Calculated properties

Task: estimate the DFT (PBEsol) result for MnFe<sub>2</sub>Co in No. 74.
Answer: average DOS within approximately ±0.4 eV of the Fermi level 1.014 states/eV per atom, DOS spin polarization near E<sub>F</sub> 39.88 %, maximum local spin moment 2.482 μB and energy of mixing ΔE<sub>mix</sub> (reference states: MnFe<sub>3</sub> and MnCo<sub>3</sub>, both in space group P4/mmm) -25.54 meV atom⁻¹

Task: estimate the r2SCAN meta-GGA result for neutral V<sub>Ge</sub> (site 1 of 7) in SnGe<sub>7</sub> in No. 160 (cell size N<sub>atoms</sub> = 32).
Answer: mean outward displacement of first-shell atoms from the defect site -0.286 Å and max. displacement of host atoms 0.322 Å

Task: estimate the r2SCAN meta-GGA result for ZnTiIr2 in Fm-3m.
Answer: average DOS within approximately ±0.4 eV of the Fermi level 0.118 states/eV per atom

Q: What does WC give for a (111) slab of PtSn<sub>2</sub> (approx. thickness 11 Å, In instead of the outermost Sn)?
A: The E<sub>vac</sub> − E<sub>F</sub> is 4.22 eV.